Calculated properties

Calculations on an intermediate of the gas-phase ligand exchange Mo(CH2CHCH2)Cp(CO)2 + Al(CH3)3 → Mo(CH3)Cp(CO)2 + Al(CH2CHCH2)(CH3)2 (singlet, with both the old and the new bonds) with r²SCAN-D4//ωB97X-D3(BJ) (remark: not checked against measurements) yield an enthalpy at 298 K with respect to the infinitely separated reactants of 68.2 kJ mol⁻¹.

Calculations on the product complex of the gas-phase ligand exchange Ti(CH3CH(CH3)O)4 + Si2H6 → TiH(CH3CH(CH3)O)3 + CH3CH(CH3)OSiH2SiH3 (singlet) with ωB97M-V//ωB97X-D3(BJ) (remark: not checked against measurements) yield an enthalpy at 298 K with respect to the infinitely separated reactants of 18.9 kJ mol⁻¹.

With ωB97M-V//ωB97X-D3(BJ), we obtain for the product complex of the gas-phase abstraction Cu(iPr-amd) + O → Cu(CH3CH(CH3)NC(CH2)NCH(CH3)CH3) + OH (triplet; iPr-amd: N,N'-diisopropylacetamidinate) (remark: not checked against measurements) an enthalpy at 298 K with respect to the infinitely separated reactants of -306.6 kJ mol⁻¹.

With PW6B95-D3(BJ)//ωB97X-D3(BJ), we obtain for the reactant adduct in the vapor-phase protolysis step WO2Cl2 + PH3 → WO2(PH2)Cl + HCl (spin multiplicity 1) (remark: not checked against measurements) an enthalpy at 298 K with respect to the infinitely separated reactants of -29.5 kJ mol⁻¹.

With r²SCAN-D4//ωB97X-D3(BJ), we obtain for the reactant adduct in the vapor-phase protolysis step InCl3 + PH3 → In(PH2)Cl2 + HCl (spin multiplicity 1) (remark: not checked against measurements) an enthalpy at 298 K with respect to the infinitely separated reactants of -69.2 kJ mol⁻¹.

Calculations on the reactant complex of the gas-phase protolysis Al(CH3CH(CH3)O)(CH3)2 + CH3CH2OH → Al(CH3CH(CH3)O)(CH3CH2O)(CH3) + CH4 (singlet) with PW6B95-D3(BJ)//ωB97X-D3(BJ) (remark: not checked against measurements) yield an enthalpy at 298 K with respect to the infinitely separated reactants of -84.9 kJ mol⁻¹.

With ωB97M-V//ωB97X-D3(BJ), we obtain for the reactant complex (RC) in the gas-phase oxidative addition of PH3 at the Ir centre of Ir(acac)(CO), yielding IrH(acac)(PH2)(CO) (singlet; acac: acetylacetonate) (remark: not checked against measurements) an enthalpy at 298 K with respect to the infinitely separated reactants of -240.4 kJ mol⁻¹.

With PBE0-D3(BJ)//ωB97X-D3(BJ), we obtain for the initial complex of TiHBr3 with BH3 on the gas-phase ligand-exchange pathway to TiH2Br2 + BH2Br (spin multiplicity 1) (remark: not checked against measurements) an enthalpy at 298 K with respect to the infinitely separated reactants of -208.7 kJ mol⁻¹.

Calculations on the reactant complex of the gas-phase ligand exchange RhCl(PF3)2 + Al(C2H5)3 → Rh(C2H5)(PF3)2 + Al(C2H5)2Cl (singlet) with PW6B95-D3(BJ)//ωB97X-D3(BJ) (remark: not checked against measurements) yield an enthalpy at 298 K with respect to the infinitely separated reactants of -148.7 kJ mol⁻¹.

With ωB97M-V//ωB97X-D3(BJ), we obtain for the gas-phase TaCl5 + GeH4 ligand-exchange product complex before dissociation into TaHCl4 and GeH3Cl (spin multiplicity 1) (remark: not checked against measurements) an enthalpy at 298 K with respect to the infinitely separated reactants of 27.4 kJ mol⁻¹.

With ωB97M-V//ωB97X-D3(BJ), we obtain for the post-reaction complex of the abstraction RhH(PF3)4 + NH2 → Rh(PF3)4 + NH3 in the gas phase (2S+1 = 2) (remark: not checked against measurements) an enthalpy at 298 K with respect to the infinitely separated reactants of -170.9 kJ mol⁻¹.

With ωB97M-V//ωB97X-D3(BJ), we obtain for the post-reaction complex of the abstraction RuH2(PF3)4 + OH → RuH(PF3)4 + H2O in the gas phase (2S+1 = 2) (remark: not checked against measurements) an enthalpy at 298 K with respect to the infinitely separated reactants of -184.3 kJ mol⁻¹.

Calculations on the reactant complex of the gas-phase protolysis Al(OH)Cl2 + H2O → Al(OH)2Cl + HCl (singlet) with PBE0-D3(BJ)//ωB97X-D3(BJ) (remark: not checked against measurements) yield an enthalpy at 298 K with respect to the infinitely separated reactants of -105.1 kJ mol⁻¹.

Calculations on the reactant complex for gas-phase abstraction from Hf(CH3O)4 by atomic fluorine to give Hf(CH3O)3(HCHO) and HF (2S+1 = 2) with r²SCAN-D4//ωB97X-D3(BJ) (remark: not checked against measurements) yield an enthalpy at 298 K with respect to the infinitely separated reactants of -246.6 kJ mol⁻¹.

Calculations on the reactant adduct in the vapor-phase protolysis step W(OH)2Br3 + H2O → W(OH)3Br2 + HBr (2S+1 = 2) with PW6B95-D3(BJ)//ωB97X-D3(BJ) (remark: not checked against measurements; strong spin-orbit coupling is left out) yield an enthalpy at 298 K with respect to the infinitely separated reactants of -67.5 kJ mol⁻¹.

Calculations on the product complex of the gas-phase protolysis MoHCp(CO)3 + HI → MoHI(CO)3 + CpH (singlet) with PBE0-D3(BJ)//ωB97X-D3(BJ) (remark: not checked against measurements) yield an enthalpy at 298 K with respect to the infinitely separated reactants of 22.8 kJ mol⁻¹.

Calculations on the reactant complex of the gas-phase reaction MoH2Cp2 + Si(CH3)(OSiH3)3 → MoH2(CH3)Cp + Si(OSiH3)3(cyclo[CHCHCHCHCH]) (singlet; second reactant: a molecular model of a methyl; surface modeled: a low-k organosilicate) with PW6B95-D3(BJ)//ωB97X-D3(BJ) (remark: not checked against measurements) yield an enthalpy at 298 K with respect to the infinitely separated reactants of -30.4 kJ mol⁻¹.

Calculations on an intermediate of the gas-phase ligand exchange Pt(acac)2 + SiCl4 → Pt(acac)Cl + SiCl3OC(CH3)(CHC(CH3)(O)) (singlet, with both the old and the new bonds; acac: acetylacetonate) with PBE0-D3(BJ)//ωB97X-D3(BJ) (remark: not checked against measurements) yield an enthalpy at 298 K with respect to the infinitely separated reactants of 38.8 kJ mol⁻¹.

With ωB97M-V//ωB97X-D3(BJ), we obtain for the product complex of the gas-phase ligand exchange Rh(C2H4)2(acac) + Si2H6 → RhH(C2H4)2 + CH3C(O)CHC(CH3)OSiH2SiH3 (singlet; acac: acetylacetonate) (remark: not checked against measurements) an enthalpy at 298 K with respect to the infinitely separated reactants of -101.5 kJ mol⁻¹.

With r²SCAN-D4//ωB97X-D3(BJ), we obtain for the gas-phase GaF3 + In(CH3)3 ligand-exchange product complex before dissociation into Ga(CH3)F2 and In(CH3)2F (spin multiplicity 1) (remark: not checked against measurements) an enthalpy at 298 K with respect to the infinitely separated reactants of -268.3 kJ mol⁻¹.

Calculations on the reactant complex of the gas-phase abstraction Al(CH3CH(CH3)O)(CH3)2 + Br → Al(CH3CH(CH3)O)(CH2)(CH3) + HBr (doublet) with PW6B95-D3(BJ)//ωB97X-D3(BJ) (remark: not checked against measurements) yield an enthalpy at 298 K with respect to the infinitely separated reactants of -130.9 kJ mol⁻¹.

Calculations on the reactant complex (RC) of the silylation ScCl3(g) + Si2Cl6(g) → Sc(SiCl3)Cl2(g) + SiCl4(g) (spin multiplicity 1) with PBE0-D3(BJ)//ωB97X-D3(BJ) (remark: not checked against measurements) yield an enthalpy at 298 K with respect to the infinitely separated reactants of -56.8 kJ mol⁻¹.

Calculations on the reactant adduct in the vapor-phase protolysis step Ta(CH3)3Cl2 + HCOOH → Ta(HCOO)(CH3)2Cl2 + CH4 (spin multiplicity 1) with r²SCAN-D4//ωB97X-D3(BJ) (remark: not checked against measurements) yield an enthalpy at 298 K with respect to the infinitely separated reactants of -36.5 kJ mol⁻¹.